Within r2SCAN+rVV10, Cs2NaBiBr6 (P21/c) is found to have an effective mass of holes at 6° to the ab-plane normal of 2.3 m0, a hole effective mass along b of 3.8 m0 and a hole eff. mass (6° from a) of 4.4 m0.

Sr2ScMoO6 (P21/c) was studied in r2SCAN+U, where its effective hole mass along the ab-plane normal equals 1.8 m0, its hole effective mass along b equals 4.8 m0 and its hole effective mass along a equals 14 m0.

ordered SrI0.5Cl1.5 (Amm2) was studied in r2SCAN+rVV10, where its hole effective mass along b equals 2.9 m0, its c-axis hole mass mh,c equals 3.5 m0 and its hole effective mass along a equals 3.9 m0.

Within r2SCAN+rVV10, CsRbGeTeS2 (C2/m) is found to have a hole effective mass along b of 0.66 m0, a hole eff. mass (17° from bc-plane normal) of 1.8 m0 and a mh at 17° to [001] of 4.7 m0.

Within r2SCAN+rVV10, InGeTe3 (P-31m) is found to have an effective mass of holes in the a–b plane of 0.43 m0 and a c-axis hole mass mh,c of 0.79 m0.

Within DFT-r2SCAN, Gd3CuSiS7 (P63) is found to have an effective mass of holes in the a–b plane of 1.3 m0 and a c-axis hole mass mh,c of 5.0 m0.

HfNI (R-3m) was studied in r2SCAN+rVV10, where its effective mass of holes in the a–b plane equals 0.60 m0 and its c-axis hole mass mh,c equals 2.6 m0.

Y3InO6 (Cmc21) was studied in DFT-r2SCAN, where its c-axis hole mass mh,c equals 1.5 m0, its hole effective mass along a equals 4.3 m0 and its hole effective mass along b equals 8.2 m0.

Within DFT-r2SCAN, β-CdUO4 is found to have a c-axis hole mass mh,c of 3.3 m0, a hole effective mass along a of 4.3 m0 and a hole effective mass along b of 6.0 m0.

NiGa2VO6 (C2/c) was studied in r2SCAN+U, where its hole mass 26° off [10−1] equals 32 m0.

Within r2SCAN+rVV10, NH4CdCl3 (Pnma) is found to have a hole effective mass along a of 3.0 m0, a hole effective mass along b of 4.2 m0 and a c-axis hole mass mh,c of 6.6 m0.

ZnMnF5 (C2/c) was studied in r2SCAN+U, where its mh at 2° to [001] equals 8.7 m0 and its hole effective mass along b equals 9.5 m0.

Within DFT-r2SCAN, Cu2ZrSeS2 (C2/m) is found to have a hole effective mass along b of 0.30 m0, a mh at 17° to [001] of 1.2 m0 and a hole eff. mass (17° from bc-plane normal) of 1.7 m0.

Within r2SCAN+U, Co3(C2O4)(SeO3)2 (C2/m) is found to have a hole eff. mass (5° from bc-plane normal) of 4.4 m0, a hole effective mass along b of 7.5 m0 and a mh at 5° to [001] of 13 m0.

Within DFT-r2SCAN, K2Ti4O9 (C2/m) is found to have a c-axis hole mass mh,c of 8.0 m0 and a hole effective mass along b of 11 m0.

HfTa(AsO4)3 (R3c) was studied in DFT-r2SCAN, where its effective mass of holes in the a–b plane equals 7.6 m0 and its c-axis hole mass mh,c equals 6.1 m0.

Within DFT-r2SCAN, InNbO3 (R-3) is found to have an effective mass of holes in the a–b plane of 0.50 m0 and a c-axis hole mass mh,c of 0.82 m0.

RbBrF6 (R-3) was studied in DFT-r2SCAN, where its effective mass of holes in the a–b plane equals 18 m0 and its c-axis hole mass mh,c equals 7.9 m0.

RhI2Cl (C2/m) was studied in r2SCAN+rVV10, where its hole effective mass along b equals 1.6 m0, its mh at 12° to [001] equals 2.4 m0 and its hole eff. mass (12° from bc-plane normal) equals 3.1 m0.

K3Tl3CdF8 (R-3m) was studied in DFT-r2SCAN, where its effective mass of holes in the a–b plane equals 13 m0 and its c-axis hole mass mh,c equals 16 m0.

Rb2NaHfOF5 (I4mm) was studied in DFT-r2SCAN, where its effective mass of holes in the a–b plane equals 3.9 m0 and its c-axis hole mass mh,c equals 13 m0.

Within DFT-r2SCAN, Na2Ru2O7 (C2/m) is found to have a hole eff. mass (5° from a) of 3.3 m0, a hole effective mass along b of 12 m0 and an effective mass of holes at 5° to the ab-plane normal of 16 m0.

Rb2Mg(TeO3)2 (R-3m) was studied in DFT-r2SCAN, where its effective mass of holes in the a–b plane equals 5.2 m0 and its c-axis hole mass mh,c equals 5.6 m0.

Within r2SCAN+rVV10, Sr4PS2Cl (I4/mmm) is found to have an effective mass of holes in the a–b plane of 0.52 m0 and a c-axis hole mass mh,c of 1.4 m0.

HfVO4 (P2/c) was studied in r2SCAN+U, where its hole effective mass along b equals 5.7 m0, its c-axis hole mass mh,c equals 6.6 m0 and its hole effective mass along a* equals 48 m0.

RuHCl6 (C2/m) was studied in r2SCAN+rVV10, where its hole mass 3° off [101] equals 1.9 m0, its hole effective mass along b equals 2.1 m0 and its hole mass 2° off [10−1] equals 13 m0.

Within DFT-r2SCAN, Na2ZrGeSe4 (P2/m) is found to have a hole eff. mass (5° from a) of 0.24 m0, a hole effective mass along b of 0.88 m0 and an effective mass of holes at 5° to the ab-plane normal of 5.2 m0.

ThP4O12 (P-1) was studied in DFT-r2SCAN, where its hole eff. mass (30° from bc-plane normal) equals 6.0 m0 and its hole mass 10° off [111] equals 22 m0.

Within DFT-r2SCAN, YBi3Ti3O12 (Pc) is found to have an effective mass of holes at 2° to the ab-plane normal of 1.9 m0, a hole effective mass along b of 2.5 m0 and a hole eff. mass (2° from a) of 5.5 m0.

Within r2SCAN+rVV10, Cu2SnCl6 (R3) is found to have an effective mass of holes in the a–b plane of 2.8 m0.

Ca2InAlO5 (Cmc21) was studied in DFT-r2SCAN, where its c-axis hole mass mh,c equals 1.9 m0, its hole effective mass along a equals 4.4 m0 and its hole effective mass along b equals 11 m0.

LiZnBO3 (P-1) was studied in DFT-r2SCAN, where its hole mass 8° off [1−10] equals 1.8 m0 and its hole mass 8° off [111] equals 2.2 m0.